Calculated properties

With PET-OMat-S (machine-learned potential), we obtain for Y2ErZn6Al6 (Fmmm) (remark: without LO-TO splitting) a highest-frequency Γ mode without LO–TO splitting of 304 cm-1. Calculations on NdAgSeTe (R-3m) with MACE-MPA-0+D3(BJ) (machine-learned potential) (remark: without LO-TO splitting) yield a highest-frequency Γ mode without LO–TO splitting of 173 cm-1. With LDA, we obtain for RbBrI6 (R-3m) (remark: without LO-TO splitting) a highest-frequency Γ mode without LO–TO splitting of 192 cm-1. Calculations on Mn2AgAl3 (P4/mmm) with PET-OMat-S (machine-learned potential) (remark: without LO-TO splitting) yield a highest-frequency Γ mode without LO–TO splitting of 321 cm-1. With MACE-MPA-0+D3(BJ) (machine-learned potential), we obtain for CdCu$_2$GeTe$_4$ (I-4, #82) (remark: without LO-TO splitting) a highest-frequency Γ mode without LO–TO splitting of 193 cm-1. With PET-OMAD-S (machine-learned potential), we obtain for LaPt$_2$Pb$_2$ intermetallic (P4/nmm, #129) (remark: without LO-TO splitting) a highest-frequency Γ mode without LO–TO splitting of 162 cm-1. With PET-OMat-S+D3(BJ) (machine-learned potential), we obtain for ZnCd$_5$S$_5$Se (Cm, #8) (remark: without LO-TO splitting) a highest-frequency Γ mode without LO–TO splitting of 302 cm-1. With PBEsol, we obtain for Sr$_2$ZrPtO$_6$ (strontium zirconium platinum oxide) (I4/m, #87) (remark: without LO-TO splitting) a highest-frequency Γ mode without LO–TO splitting of 806 cm-1. With MACE-MPA-0 (machine-learned potential), we obtain for Pd$_8$AuGe$_2$ (palladium gold germanide) (C2/m, #12) (remark: without LO-TO splitting) a highest-frequency Γ mode without LO–TO splitting of 227 cm-1. Calculations on LaAuO$_2$ (lanthanum gold oxide) (Pnnm, #58) with MACE-MPA-0 (machine-learned potential) (remark: without LO-TO splitting) yield a highest-frequency Γ mode without LO–TO splitting of 535 cm-1. With MACE-MPA-0 (machine-learned potential), we obtain for Cr$_8$Co intermetallic (I4/mmm, #139) (remark: without LO-TO splitting) a highest-frequency Γ mode without LO–TO splitting of 277 cm-1. With PBEsol, we obtain for FrCsNaSb (francium cesium sodium antimonide) (P-3m1, #164) (remark: without LO-TO splitting) a highest-frequency Γ mode without LO–TO splitting of 133 cm-1. Calculations on PtBiSe (platinum bismuth selenide) (Pmn2$_1$, #31) with PBEsol (remark: without LO-TO splitting) yield a highest-frequency Γ mode without LO–TO splitting of 191 cm-1. Calculations on CoPtPdSi$_3$ (cobalt platinum palladium silicide) (P4mm, #99) with MACE-MPA-0 (machine-learned potential) (remark: doubtful: it relaxed to a cell whose proportions differ from the given one's by over 8%; without LO-TO splitting) yield a highest-frequency Γ mode without LO–TO splitting of 331 cm-1. With rVV10, we obtain for C$_4$H$_{12}$Br$_4$CuN$_2$ (C2/c, #15) (remark: without LO-TO splitting) a highest-frequency Γ mode without LO–TO splitting of 3147 cm-1. With PET-OMat-S (machine-learned potential), we obtain for Mg$_3$Pt$_3$Al$_2$ intermetallic (Immm, #71) (remark: without LO-TO splitting) a highest-frequency Γ mode without LO–TO splitting of 352 cm-1. In the lab, unstrained TlCl (Pm-3m) shows a zone-centre TO phonon of 64 cm⁻¹ (far-infrared spectroscopy). With HSE06, we obtain for rock-salt TlCl (Fm-3m, #225) (-2% (110) biaxial strain) (remark: without LO-TO splitting) a highest-frequency Γ mode without LO–TO splitting of 78 cm-1. With PBEsol0, we obtain for Sc6MoO12 (R-3) (remark: without LO-TO splitting) a highest-frequency Γ mode without LO–TO splitting of 848 cm-1. With PBEsol, we obtain for Ag$_2$SrSeTe (P3m1, #156) (remark: without LO-TO splitting) a highest-frequency Γ mode without LO–TO splitting of 151 cm-1. With MACE-MPA-0 (machine-learned potential), we obtain for TiW$_2$TaCo$_8$ intermetallic (P3m1, #156) (remark: without LO-TO splitting) a highest-frequency Γ mode without LO–TO splitting of 336 cm-1. With SevenNet-0 (machine-learned potential), we obtain for Zn$_2$HfPbO$_6$ (zinc hafnium lead oxide) (R3, #146) (remark: without LO-TO splitting) a highest-frequency Γ mode without LO–TO splitting of 684 cm-1. Calculations on Ti2Mn2Ni2GaAl (P-4m2) with PET-OMat-S (machine-learned potential) (remark: without LO-TO splitting) yield a highest-frequency Γ mode without LO–TO splitting of 358 cm-1. With PBEsol, we obtain for TiRuRhAl intermetallic (F-43m, #216) (remark: without LO-TO splitting) a highest-frequency Γ mode without LO–TO splitting of 325 cm-1. With SevenNet-0 (machine-learned potential), we obtain for Ga5Al3N4As4 (R3m) (remark: without LO-TO splitting) a highest-frequency Γ mode without LO–TO splitting of 590 cm-1. Calculations on RhMo$_2$S$_2$Se$_4$ (P3m1, #156) with r²SCAN+rVV10 (remark: without LO-TO splitting) yield a highest-frequency Γ mode without LO–TO splitting of 353 cm-1. With HSE06, we obtain for YPt3B2 (P6/mmm) (remark: without LO-TO splitting) a highest-frequency Γ mode without LO–TO splitting of 546 cm-1. With PET-OMat-S (machine-learned potential), we obtain for ZnSn$_2$Se$_3$ (zinc tin selenide) (Immm, #71) (remark: without LO-TO splitting) a highest-frequency Γ mode without LO–TO splitting of 141 cm-1. Calculations on ordered Hf$_{0.5}$Zr$_{0.5}$ (P-6m2, #187) (biaxially strained by +3% in the (0001) plane, cell otherwise fixed) with r2SCAN (remark: without LO-TO splitting) yield a highest-frequency Γ mode without LO–TO splitting of 111 cm-1. Calculations on C$_{10}$H$_4$Br$_2$N$_4$S$_4$ (P2$_1$/c, #14) (pressurized to 3 GPa) with HSE06+D3(BJ) (remark: without LO-TO splitting) yield a highest-frequency Γ mode without LO–TO splitting of 3289 cm-1. Calculations on WAlCu intermetallic (I4mm, #107) with PET-OMat-S (machine-learned potential) (remark: without LO-TO splitting) yield a highest-frequency Γ mode without LO–TO splitting of 308 cm-1. With PET-OMAD-S (machine-learned potential), we obtain for Ti$_2$GaSi (titanium gallium silicide) (P6$_3$/mmc, #194) (remark: without LO-TO splitting) a highest-frequency Γ mode without LO–TO splitting of 444 cm-1. Calculations on PtCu6In (P-6m2) with PET-OMat-S (machine-learned potential) (remark: without LO-TO splitting) yield a highest-frequency Γ mode without LO–TO splitting of 217 cm-1.